Relaxed structures from a DFT study of a neutral S atom on N's site in clean AlN(10-10)

They can include metastable forms and reference structures, such as a clean host or a free molecule. Learned potentials proposed many of the starting structures, and made any amorphous part.

A slab (Al80H16N79S, net moment 1 μB), relaxed in r2SCAN+rVV10 with the first 48 atoms held:
176
Lattice="12.4152 0 0 0 9.9456 0 0 0 25" pbc="T T F"
H 0 4.48 6
H 3.104 4.48 6
H 6.208 4.48 6
H 9.311 4.48 6
H 0 9.453 6
H 3.104 9.453 6
H 6.208 9.453 6
H 9.311 9.453 6
H 0 2.213 6.542
H 3.104 2.213 6.542
H 6.208 2.213 6.542
H 9.311 2.213 6.542
H 0 7.186 6.542
H 3.104 7.186 6.542
H 6.208 7.186 6.542
H 9.311 7.186 6.542
Al 0 0 7.501
Al 3.104 0 7.501
Al 6.208 0 7.501
Al 9.311 0 7.501
N 0 1.898 7.501
N 3.104 1.898 7.501
N 6.208 1.898 7.501
N 9.311 1.898 7.501
Al 0 4.973 7.501
Al 3.104 4.973 7.501
Al 6.208 4.973 7.501
Al 9.311 4.973 7.501
N 0 6.871 7.501
N 3.104 6.871 7.501
N 6.208 6.871 7.501
N 9.311 6.871 7.501
Al 1.552 2.486 8.397
Al 4.656 2.486 8.397
Al 7.76 2.486 8.397
Al 10.863 2.486 8.397
N 1.552 4.385 8.397
N 4.656 4.385 8.397
N 7.76 4.385 8.397
N 10.863 4.385 8.397
Al 1.552 7.459 8.397
Al 4.656 7.459 8.397
Al 7.76 7.459 8.397
Al 10.863 7.459 8.397
N 1.552 9.357 8.397
N 4.656 9.357 8.397
N 7.76 9.357 8.397
N 10.863 9.357 8.397
N 1.552 1.88 10.176
N 4.656 1.88 10.176
N 7.759 1.88 10.176
N 10.863 1.881 10.178
Al 1.552 4.949 10.184
Al 4.656 4.949 10.183
Al 7.759 4.949 10.184
Al 10.863 4.948 10.185
N 1.552 6.852 10.175
N 4.656 6.853 10.175
N 7.759 6.852 10.175
N 10.863 6.852 10.175
Al 1.552 9.923 10.183
Al 4.656 9.923 10.183
Al 7.76 9.923 10.183
Al 10.863 9.923 10.183
Al 0.001 2.471 11.083
Al 3.104 2.471 11.082
Al 6.207 2.471 11.082
Al 9.31 2.471 11.083
N 0.002 4.366 11.09
N 3.105 4.367 11.09
N 6.207 4.367 11.09
N 9.31 4.366 11.09
Al 0 7.443 11.079
Al 3.104 7.444 11.078
Al 6.208 7.444 11.078
Al 9.311 7.443 11.079
N 0 9.34 11.087
N 3.104 9.34 11.086
N 6.208 9.34 11.086
N 9.312 9.34 11.087
N 0.003 1.881 12.877
N 3.105 1.88 12.873
N 6.206 1.88 12.873
N 9.309 1.881 12.877
Al 0.003 4.951 12.881
Al 3.106 4.953 12.88
Al 6.205 4.953 12.88
Al 9.309 4.951 12.881
N 0.001 6.851 12.87
N 3.104 6.852 12.869
N 6.208 6.852 12.869
N 9.311 6.851 12.87
Al 0 9.927 12.877
Al 3.104 9.927 12.876
Al 6.208 9.927 12.876
Al 9.312 9.927 12.877
Al 1.558 2.47 13.773
Al 4.656 2.47 13.77
Al 7.754 2.47 13.773
Al 10.863 2.47 13.768
N 1.558 4.366 13.778
N 4.656 4.368 13.783
N 7.753 4.366 13.778
N 10.863 4.365 13.769
Al 1.551 7.444 13.76
Al 4.656 7.447 13.757
Al 7.76 7.444 13.76
Al 10.863 7.444 13.759
N 1.551 9.34 13.769
N 4.656 9.34 13.767
N 7.76 9.34 13.769
N 10.863 9.34 13.77
N 1.565 1.887 15.574
N 4.656 1.879 15.561
N 7.746 1.887 15.574
N 10.863 1.877 15.567
Al 1.554 4.938 15.579
Al 7.757 4.938 15.579
Al 10.863 4.943 15.57
Al 4.656 4.951 15.582
N 1.553 6.842 15.555
N 7.758 6.842 15.556
N 10.863 6.848 15.555
N 4.656 6.851 15.556
Al 1.549 9.928 15.57
Al 4.656 9.925 15.568
Al 7.762 9.928 15.57
Al 10.863 9.918 15.575
Al 0.005 2.477 16.43
Al 9.306 2.477 16.43
Al 0 7.452 16.413
Al 3.101 7.465 16.404
Al 6.21 7.465 16.404
Al 9.311 7.452 16.413
N 0.001 9.338 16.45
N 3.1 9.342 16.436
N 6.211 9.342 16.436
N 9.31 9.338 16.45
Al 3.13 2.467 16.47
Al 6.181 2.467 16.47
N -0.001 4.365 16.451
N 3.121 4.366 16.49
N 6.191 4.366 16.49
N 9.313 4.365 16.451
N 3.091 6.836 18.235
N 6.221 6.836 18.235
N 9.316 6.816 18.249
N 12.411 6.816 18.249
N 0.002 1.846 18.265
N 3.119 1.847 18.271
N 6.193 1.847 18.271
N 9.309 1.846 18.265
Al 9.333 4.915 18.322
Al 12.394 4.915 18.322
Al 2.995 4.953 18.299
Al 6.316 4.953 18.299
Al 3.082 9.891 18.3
Al 6.23 9.891 18.3
Al 9.316 9.897 18.328
Al 12.411 9.897 18.328
Al 1.566 2.563 18.926
Al 7.746 2.564 18.926
Al 10.863 2.579 18.908
Al 1.539 7.566 18.894
Al 4.656 7.555 18.902
Al 7.772 7.566 18.894
Al 10.863 7.559 18.895
N 4.656 9.318 19.045
N 1.511 4.32 19.091
N 7.801 4.32 19.092
N 10.863 4.329 19.101
N 1.545 9.309 19.089
N 7.766 9.309 19.089
N 10.863 9.306 19.092
Al 4.655 2.112 19.359
S 4.656 4.472 19.748

A slab (Al80H16N79S, net moment 1 μB), relaxed in r2SCAN+rVV10 with the first 48 atoms held:
176
Lattice="12.4152 0 0 0 9.9456 0 0 0 25" pbc="T T F"
H 0 4.48 6
H 3.104 4.48 6
H 6.208 4.48 6
H 9.311 4.48 6
H 0 9.453 6
H 3.104 9.453 6
H 6.208 9.453 6
H 9.311 9.453 6
H 0 2.213 6.542
H 3.104 2.213 6.542
H 6.208 2.213 6.542
H 9.311 2.213 6.542
H 0 7.186 6.542
H 3.104 7.186 6.542
H 6.208 7.186 6.542
H 9.311 7.186 6.542
Al 0 0 7.501
Al 3.104 0 7.501
Al 6.208 0 7.501
Al 9.311 0 7.501
N 0 1.898 7.501
N 3.104 1.898 7.501
N 6.208 1.898 7.501
N 9.311 1.898 7.501
Al 0 4.973 7.501
Al 3.104 4.973 7.501
Al 6.208 4.973 7.501
Al 9.311 4.973 7.501
N 0 6.871 7.501
N 3.104 6.871 7.501
N 6.208 6.871 7.501
N 9.311 6.871 7.501
Al 1.552 2.486 8.397
Al 4.656 2.486 8.397
Al 7.76 2.486 8.397
Al 10.863 2.486 8.397
N 1.552 4.385 8.397
N 4.656 4.385 8.397
N 7.76 4.385 8.397
N 10.863 4.385 8.397
Al 1.552 7.459 8.397
Al 4.656 7.459 8.397
Al 7.76 7.459 8.397
Al 10.863 7.459 8.397
N 1.552 9.357 8.397
N 4.656 9.357 8.397
N 7.76 9.357 8.397
N 10.863 9.357 8.397
N 1.553 1.88 10.176
N 4.656 1.88 10.177
N 7.759 1.88 10.177
N 10.863 1.88 10.176
Al 1.552 4.949 10.183
Al 4.656 4.949 10.183
Al 7.759 4.949 10.183
Al 10.863 4.949 10.183
N 1.553 6.853 10.174
N 4.655 6.853 10.175
N 7.759 6.853 10.174
N 10.863 6.853 10.174
Al 1.552 9.922 10.185
Al 4.655 9.922 10.185
Al 7.759 9.922 10.185
Al 10.864 9.922 10.185
Al -0.001 2.47 11.08
Al 3.104 2.47 11.082
Al 6.208 2.47 11.082
Al 9.312 2.47 11.084
N 0.001 4.366 11.086
N 3.105 4.366 11.088
N 6.207 4.365 11.088
N 9.311 4.365 11.085
Al 0 7.444 11.077
Al 3.104 7.444 11.079
Al 6.208 7.444 11.077
Al 9.311 7.445 11.076
N 0.001 9.34 11.09
N 3.104 9.34 11.092
N 6.206 9.34 11.092
N 9.311 9.341 11.091
N -0.001 1.877 12.87
N 3.104 1.88 12.877
N 6.208 1.878 12.877
N 9.312 1.88 12.879
Al -0.001 4.953 12.875
Al 3.104 4.952 12.878
Al 6.208 4.953 12.876
Al 9.312 4.952 12.874
N 0 6.853 12.865
N 3.105 6.852 12.87
N 6.207 6.853 12.867
N 9.31 6.852 12.863
Al 0.001 9.924 12.884
Al 3.103 9.925 12.884
Al 6.207 9.924 12.885
Al 9.313 9.927 12.885
Al 1.543 2.468 13.762
Al 4.659 2.467 13.764
Al 7.76 2.47 13.771
Al 10.869 2.469 13.775
N 1.553 4.364 13.77
N 4.656 4.362 13.775
N 7.759 4.365 13.768
N 10.862 4.365 13.763
Al 1.55 7.446 13.758
Al 4.657 7.447 13.758
Al 7.762 7.446 13.755
Al 10.861 7.447 13.754
N 1.554 9.341 13.783
N 4.653 9.343 13.786
N 7.758 9.342 13.779
N 10.865 9.342 13.778
N 1.543 6.849 15.549
N 4.667 6.849 15.55
N 7.76 6.849 15.546
N 10.86 6.85 15.539
N 1.554 1.872 15.562
N 4.648 1.875 15.579
N 7.757 1.879 15.575
N 10.877 1.881 15.572
Al 7.764 4.944 15.567
Al 10.864 4.943 15.563
Al 1.537 4.952 15.569
Al 4.666 4.952 15.572
Al 1.553 9.914 15.597
Al 4.646 9.912 15.599
Al 7.762 9.92 15.587
Al 10.87 9.927 15.591
Al 3.087 2.528 16.348
Al 6.203 2.468 16.444
Al 9.326 2.483 16.421
N 12.413 4.351 16.432
Al 3.102 7.428 16.403
Al 9.315 7.447 16.409
Al 6.218 7.471 16.406
Al 12.404 7.48 16.407
Al 0.019 2.464 16.488
N 3.103 4.376 16.453
N 6.21 4.353 16.452
N 9.311 4.371 16.45
N 3.102 9.314 16.482
N 9.312 9.332 16.456
N 0.004 9.361 16.477
N 6.204 9.356 16.473
N 9.317 1.835 18.243
N 3.123 6.804 18.204
N 6.275 6.818 18.209
N 12.326 6.808 18.176
N 6.22 1.847 18.314
N 0.011 1.872 18.309
Al 3.085 4.917 18.317
Al 9.319 4.92 18.328
Al 12.351 4.949 18.255
Al 6.271 4.959 18.285
N 9.31 6.819 18.25
Al 9.316 9.895 18.329
Al 3.08 9.526 18.409
Al 0.034 9.89 18.402
Al 6.185 9.863 18.372
S 2.984 1.846 18.613
Al 10.851 2.542 18.945
Al 7.802 2.57 18.901
Al 1.497 7.304 18.938
Al 4.7 7.398 18.92
Al 7.782 7.581 18.895
Al 10.85 7.583 18.888
Al 4.882 2.763 19.122
N 7.768 4.317 19.097
N 10.857 4.305 19.079
N 4.698 4.501 19.125
N 1.496 4.58 19.132
N 1.501 9.068 19.135
N 4.691 9.149 19.139
N 7.764 9.325 19.109
N 10.856 9.325 19.111
Al 1.109 2.855 19.584

A slab (Al80H16N79S, net moment 1 μB), relaxed in r2SCAN+rVV10 with the first 48 atoms held:
176
Lattice="12.4152 0 0 0 9.9456 0 0 0 25" pbc="T T F"
H 0 4.48 6
H 3.104 4.48 6
H 6.208 4.48 6
H 9.311 4.48 6
H 0 9.453 6
H 3.104 9.453 6
H 6.208 9.453 6
H 9.311 9.453 6
H 0 2.213 6.542
H 3.104 2.213 6.542
H 6.208 2.213 6.542
H 9.311 2.213 6.542
H 0 7.186 6.542
H 3.104 7.186 6.542
H 6.208 7.186 6.542
H 9.311 7.186 6.542
Al 0 0 7.501
Al 3.104 0 7.501
Al 6.208 0 7.501
Al 9.311 0 7.501
N 0 1.898 7.501
N 3.104 1.898 7.501
N 6.208 1.898 7.501
N 9.311 1.898 7.501
Al 0 4.973 7.501
Al 3.104 4.973 7.501
Al 6.208 4.973 7.501
Al 9.311 4.973 7.501
N 0 6.871 7.501
N 3.104 6.871 7.501
N 6.208 6.871 7.501
N 9.311 6.871 7.501
Al 1.552 2.486 8.397
Al 4.656 2.486 8.397
Al 7.76 2.486 8.397
Al 10.863 2.486 8.397
N 1.552 4.385 8.397
N 4.656 4.385 8.397
N 7.76 4.385 8.397
N 10.863 4.385 8.397
Al 1.552 7.459 8.397
Al 4.656 7.459 8.397
Al 7.76 7.459 8.397
Al 10.863 7.459 8.397
N 1.552 9.357 8.397
N 4.656 9.357 8.397
N 7.76 9.357 8.397
N 10.863 9.357 8.397
N 1.552 1.881 10.177
N 4.656 1.881 10.177
N 7.762 1.879 10.176
N 10.86 1.879 10.176
Al 1.551 4.949 10.182
Al 4.656 4.949 10.182
Al 7.765 4.95 10.179
Al 10.857 4.95 10.179
N 1.551 6.853 10.177
N 4.657 6.853 10.177
N 7.762 6.853 10.176
N 10.861 6.853 10.176
Al 1.551 9.923 10.185
Al 4.657 9.923 10.185
Al 7.762 9.922 10.185
Al 10.861 9.922 10.185
Al 3.104 2.472 11.084
Al 6.211 2.467 11.081
Al 9.311 2.469 11.09
Al 12.412 2.467 11.081
N 3.104 4.368 11.089
N 6.214 4.363 11.073
N 9.311 4.367 11.092
N 12.409 4.363 11.073
Al 3.104 7.444 11.081
Al 6.211 7.447 11.079
Al 9.311 7.445 11.086
Al 12.412 7.447 11.079
N 3.104 9.341 11.09
N 6.21 9.341 11.089
N 9.311 9.341 11.095
N 12.413 9.341 11.089
Al 6.234 4.95 12.848
Al 12.388 4.95 12.848
N 3.104 1.889 12.88
N 6.213 1.881 12.874
N 9.311 1.88 12.884
N 12.409 1.881 12.874
Al 3.104 4.951 12.878
Al 9.311 4.952 12.885
N 3.104 6.849 12.876
N 6.213 6.849 12.871
N 12.41 6.849 12.871
N 9.311 6.852 12.877
Al 3.104 9.933 12.88
Al 6.215 9.929 12.881
Al 9.311 9.926 12.891
Al 12.407 9.929 12.881
N 1.525 4.366 13.742
N 4.682 4.366 13.742
Al 1.549 7.459 13.75
Al 4.659 7.459 13.75
Al 1.544 2.458 13.779
Al 4.663 2.458 13.778
Al 7.76 2.467 13.788
Al 10.863 2.467 13.788
N 7.762 4.367 13.782
N 10.861 4.367 13.782
Al 7.762 7.445 13.776
Al 10.861 7.445 13.776
N 1.55 9.337 13.761
N 4.658 9.337 13.761
N 7.759 9.34 13.785
N 10.864 9.34 13.785
Al 1.337 5.032 15.467
Al 4.871 5.032 15.466
N 1.524 1.816 15.551
N 4.683 1.816 15.552
N 7.755 1.879 15.586
N 10.868 1.879 15.586
Al 7.791 4.935 15.598
Al 10.832 4.935 15.598
N 7.764 6.843 15.57
N 10.859 6.843 15.57
N 1.53 6.893 15.562
N 4.678 6.893 15.562
Al 1.521 9.865 15.578
Al 4.686 9.865 15.578
Al 7.764 9.924 15.597
Al 10.859 9.925 15.597
Al 9.311 7.456 16.442
Al 3.103 2.103 16.476
Al 0.018 2.462 16.479
Al 6.19 2.463 16.478
Al 9.312 2.469 16.46
N 6.245 4.358 16.476
N 9.311 4.354 16.479
N 12.378 4.358 16.475
Al 3.104 7.441 16.468
Al 6.234 7.468 16.459
Al 12.389 7.468 16.459
N 3.104 9.347 16.476
N 6.225 9.338 16.484
N 9.311 9.339 16.471
N 12.398 9.338 16.484
S 3.104 4.353 16.563
N 3.103 1.807 18.296
N 9.312 1.849 18.294
N 0.029 1.871 18.307
N 6.178 1.871 18.306
N 6.212 6.808 18.274
N 9.311 6.819 18.269
N 12.41 6.808 18.273
Al 0.008 4.903 18.38
Al 6.2 4.903 18.38
Al 9.312 4.917 18.358
N 3.104 6.836 18.358
Al 3.103 9.885 18.428
Al 6.21 9.921 18.372
Al 9.312 9.897 18.36
Al 12.413 9.921 18.373
Al 3.104 5.004 18.8
Al 7.747 2.583 18.947
Al 10.876 2.583 18.948
Al 7.762 7.553 18.926
Al 10.86 7.552 18.926
Al 1.522 7.563 18.952
Al 4.686 7.565 18.952
N 7.765 4.337 19.117
N 10.857 4.337 19.117
N 1.533 9.3 19.129
N 4.675 9.302 19.13
N 7.761 9.302 19.112
N 10.862 9.302 19.112
Al 1.599 2.526 19.172
Al 4.607 2.527 19.163
N 1.512 4.333 19.237
N 4.696 4.332 19.238

A slab (Al80H16N79S, net moment 1 μB), relaxed in r2SCAN+rVV10 with the first 48 atoms held:
176
Lattice="12.4152 0 0 0 9.9456 0 0 0 25" pbc="T T F"
H 0 4.48 6
H 3.104 4.48 6
H 6.208 4.48 6
H 9.311 4.48 6
H 0 9.453 6
H 3.104 9.453 6
H 6.208 9.453 6
H 9.311 9.453 6
H 0 2.213 6.542
H 3.104 2.213 6.542
H 6.208 2.213 6.542
H 9.311 2.213 6.542
H 0 7.186 6.542
H 3.104 7.186 6.542
H 6.208 7.186 6.542
H 9.311 7.186 6.542
Al 0 0 7.501
Al 3.104 0 7.501
Al 6.208 0 7.501
Al 9.311 0 7.501
N 0 1.898 7.501
N 3.104 1.898 7.501
N 6.208 1.898 7.501
N 9.311 1.898 7.501
Al 0 4.973 7.501
Al 3.104 4.973 7.501
Al 6.208 4.973 7.501
Al 9.311 4.973 7.501
N 0 6.871 7.501
N 3.104 6.871 7.501
N 6.208 6.871 7.501
N 9.311 6.871 7.501
Al 1.552 2.486 8.397
Al 4.656 2.486 8.397
Al 7.76 2.486 8.397
Al 10.863 2.486 8.397
N 1.552 4.385 8.397
N 4.656 4.385 8.397
N 7.76 4.385 8.397
N 10.863 4.385 8.397
Al 1.552 7.459 8.397
Al 4.656 7.459 8.397
Al 7.76 7.459 8.397
Al 10.863 7.459 8.397
N 1.552 9.357 8.397
N 4.656 9.357 8.397
N 7.76 9.357 8.397
N 10.863 9.357 8.397
N 1.539 1.876 10.167
N 4.656 1.881 10.175
N 7.771 1.876 10.168
N 10.863 1.88 10.178
Al 10.863 4.949 10.186
Al 1.546 4.952 10.183
Al 4.656 4.95 10.184
Al 7.765 4.952 10.182
N 1.55 6.854 10.175
N 4.656 6.854 10.179
N 7.761 6.854 10.175
N 10.863 6.853 10.176
Al 1.547 9.918 10.186
Al 4.656 9.92 10.185
Al 7.765 9.918 10.186
Al 10.864 9.921 10.189
Al 3.082 2.468 11.051
Al 6.229 2.468 11.053
Al 9.315 2.469 11.09
Al 12.411 2.469 11.091
N 0 4.366 11.092
N 3.102 4.364 11.085
N 6.211 4.364 11.087
N 9.31 4.366 11.092
Al 3.1 7.447 11.078
Al 6.212 7.447 11.079
Al 9.314 7.443 11.087
Al 12.413 7.443 11.088
N 0 9.339 11.097
N 3.103 9.341 11.091
N 6.209 9.342 11.092
N 9.311 9.339 11.097
N 3.087 1.878 12.841
N 6.225 1.879 12.848
N 0 1.879 12.882
N 9.309 1.879 12.881
Al 9.315 4.95 12.886
Al 12.411 4.949 12.888
Al 3.077 4.968 12.872
Al 6.235 4.968 12.873
N -0.001 6.851 12.877
N 3.088 6.852 12.867
N 6.226 6.852 12.868
N 9.311 6.852 12.876
Al 3.104 9.914 12.889
Al 6.207 9.914 12.89
Al 9.314 9.926 12.894
Al 12.414 9.926 12.895
Al 4.653 2.57 13.537
Al 4.656 7.389 13.746
Al 1.546 2.466 13.796
Al 7.769 2.466 13.796
Al 10.862 2.466 13.785
N 1.552 4.361 13.777
N 4.657 4.416 13.756
N 7.761 4.36 13.784
N 10.86 4.363 13.778
Al 10.863 7.441 13.779
Al 1.544 7.452 13.779
Al 7.769 7.452 13.779
N 1.556 9.349 13.791
N 4.657 9.28 13.761
N 10.862 9.336 13.784
N 7.757 9.35 13.794
S 4.62 1.846 15.634
N 1.508 1.872 15.592
N 7.801 1.874 15.608
N 10.857 1.862 15.568
Al 4.651 4.934 15.605
Al 10.862 4.938 15.591
Al 1.521 4.954 15.582
Al 7.793 4.956 15.585
N 1.533 6.84 15.56
N 7.782 6.842 15.566
N 10.859 6.842 15.568
N 4.658 6.865 15.58
Al 4.652 9.543 15.615
Al 1.546 9.906 15.618
Al 7.767 9.904 15.617
Al 10.867 9.909 15.602
N 12.405 4.35 16.45
Al 12.406 7.449 16.446
Al 9.362 2.466 16.493
Al 12.374 2.463 16.483
N 3.079 4.423 16.485
N 6.236 4.426 16.493
N 9.316 4.351 16.474
Al 3.064 7.379 16.479
Al 6.247 7.377 16.478
Al 9.324 7.451 16.451
N 3.069 9.26 16.504
N 6.243 9.262 16.504
N 9.316 9.334 16.485
N 12.409 9.326 16.474
Al 6.442 2.591 16.629
Al 2.796 2.601 16.704
N 0.007 1.837 18.262
N 9.345 1.841 18.332
Al 0.008 4.888 18.333
N 3.116 6.802 18.308
N 6.216 6.812 18.321
N 9.308 6.803 18.273
N 12.411 6.79 18.252
N 3.038 1.841 18.394
N 6.25 1.846 18.365
Al 3.095 4.915 18.403
Al 6.215 4.923 18.41
Al 9.326 4.901 18.354
Al 0.003 9.896 18.379
Al 3.076 9.891 18.399
Al 6.223 9.883 18.379
Al 9.333 9.886 18.38
Al 1.537 7.508 18.941
Al 10.873 7.522 18.925
Al 4.654 7.567 18.939
Al 7.778 7.555 18.947
Al 4.631 2.547 18.971
Al 10.925 2.554 19.047
Al 7.815 2.556 19.051
N 1.547 4.316 19.076
N 4.662 4.304 19.112
N 7.774 4.316 19.129
N 10.87 4.327 19.103
N 1.539 9.251 19.12
N 4.659 9.317 19.117
N 7.774 9.303 19.139
N 10.87 9.267 19.122
Al 1.462 2.523 19.331

A slab (Al80H16N79S, net moment 1 μB), relaxed in r2SCAN+rVV10 with the first 48 atoms held:
176
Lattice="12.4152 0 0 0 9.9456 0 0 0 25" pbc="T T F"
H 0 4.48 6
H 3.104 4.48 6
H 6.208 4.48 6
H 9.311 4.48 6
H 0 9.453 6
H 3.104 9.453 6
H 6.208 9.453 6
H 9.311 9.453 6
H 0 2.213 6.542
H 3.104 2.213 6.542
H 6.208 2.213 6.542
H 9.311 2.213 6.542
H 0 7.186 6.542
H 3.104 7.186 6.542
H 6.208 7.186 6.542
H 9.311 7.186 6.542
Al 0 0 7.501
Al 3.104 0 7.501
Al 6.208 0 7.501
Al 9.311 0 7.501
N 0 1.898 7.501
N 3.104 1.898 7.501
N 6.208 1.898 7.501
N 9.311 1.898 7.501
Al 0 4.973 7.501
Al 3.104 4.973 7.501
Al 6.208 4.973 7.501
Al 9.311 4.973 7.501
N 0 6.871 7.501
N 3.104 6.871 7.501
N 6.208 6.871 7.501
N 9.311 6.871 7.501
Al 1.552 2.486 8.397
Al 4.656 2.486 8.397
Al 7.76 2.486 8.397
Al 10.863 2.486 8.397
N 1.552 4.385 8.397
N 4.656 4.385 8.397
N 7.76 4.385 8.397
N 10.863 4.385 8.397
Al 1.552 7.459 8.397
Al 4.656 7.459 8.397
Al 7.76 7.459 8.397
Al 10.863 7.459 8.397
N 1.552 9.357 8.397
N 4.656 9.357 8.397
N 7.76 9.357 8.397
N 10.863 9.357 8.397
N 1.538 1.876 10.158
N 4.67 1.876 10.158
N 7.76 1.88 10.18
N 10.862 1.88 10.18
Al 7.766 4.947 10.19
Al 10.857 4.947 10.19
Al 1.523 4.967 10.182
Al 4.685 4.967 10.182
N 1.533 6.852 10.173
N 4.674 6.852 10.173
N 7.761 6.853 10.177
N 10.862 6.853 10.177
Al 1.552 9.904 10.194
Al 4.655 9.904 10.194
Al 7.763 9.922 10.192
Al 10.86 9.922 10.193
Al 3.104 2.575 10.859
Al 6.222 2.466 11.107
Al 9.311 2.466 11.101
Al 12.401 2.466 11.107
N 3.104 4.421 11.078
N 6.212 4.361 11.099
N 9.311 4.364 11.101
N 12.411 4.361 11.099
Al 3.104 7.382 11.062
Al 9.311 7.441 11.097
Al 6.22 7.45 11.097
Al 12.402 7.45 11.097
N 0.001 9.349 11.105
N 3.104 9.271 11.069
N 6.207 9.349 11.106
N 9.311 9.338 11.1
S 3.103 1.826 12.918
N 6.258 1.875 12.903
N 9.311 1.866 12.887
N 12.365 1.874 12.902
Al 9.311 4.949 12.905
Al 3.104 4.95 12.918
Al 6.243 4.964 12.893
Al 12.38 4.964 12.893
N 6.233 6.845 12.876
N 9.311 6.848 12.884
N 12.39 6.845 12.876
N 3.104 6.876 12.893
Al 3.104 9.518 12.916
Al 6.217 9.909 12.918
Al 9.312 9.913 12.908
Al 12.406 9.909 12.919
Al 7.803 2.458 13.825
Al 10.82 2.458 13.825
N 1.522 4.415 13.806
N 4.686 4.415 13.806
N 7.768 4.353 13.798
N 10.854 4.353 13.797
Al 1.506 7.377 13.826
Al 4.702 7.378 13.826
Al 7.772 7.44 13.804
Al 10.851 7.44 13.804
N 1.513 9.264 13.816
N 4.694 9.265 13.817
N 7.766 9.333 13.804
N 10.856 9.333 13.804
Al 1.299 2.574 13.962
Al 4.907 2.574 13.962
N 1.517 1.86 15.637
N 4.69 1.862 15.64
N 7.761 1.868 15.618
N 10.864 1.868 15.617
Al 7.763 4.928 15.624
Al 10.861 4.927 15.623
N 1.544 6.834 15.61
N 4.665 6.835 15.61
N 7.761 6.835 15.586
N 10.861 6.834 15.585
Al 1.542 9.898 15.634
Al 4.665 9.899 15.634
Al 7.763 9.908 15.633
Al 10.861 9.908 15.633
Al 1.544 4.947 15.659
Al 4.663 4.948 15.657
Al 3.099 2.462 16.509
Al 9.314 2.464 16.508
N 3.105 4.345 16.459
N 6.218 4.341 16.487
N 9.311 4.349 16.49
N 12.404 4.339 16.483
Al 3.104 7.448 16.472
Al 6.219 7.444 16.481
Al 9.312 7.437 16.47
Al 12.404 7.445 16.481
N 3.104 9.327 16.471
N 6.216 9.327 16.499
N 9.312 9.323 16.497
N 12.406 9.327 16.499
Al 6.217 2.456 16.565
Al 12.41 2.454 16.573
N 3.099 1.827 18.265
N 9.313 1.831 18.336
N 3.108 6.785 18.267
N 6.217 6.792 18.29
N 9.311 6.799 18.29
N 12.402 6.788 18.284
N 0.018 1.833 18.368
N 6.193 1.833 18.369
Al 0.005 4.885 18.379
Al 3.101 4.883 18.361
Al 6.204 4.89 18.382
Al 9.313 4.899 18.379
Al 0.008 9.885 18.414
Al 3.1 9.891 18.392
Al 6.202 9.882 18.409
Al 9.313 9.875 18.396
Al 1.554 7.493 18.94
Al 4.652 7.508 18.941
Al 7.753 2.561 19.004
Al 10.879 2.558 19.008
Al 7.76 7.529 18.952
Al 10.864 7.527 18.951
Al 4.593 2.532 19.13
N 1.554 4.325 19.095
N 4.654 4.317 19.102
N 7.763 4.319 19.137
N 10.859 4.317 19.135
N 1.557 9.24 19.111
N 4.651 9.256 19.117
N 7.761 9.277 19.142
N 10.862 9.275 19.143
Al 1.611 2.528 19.21
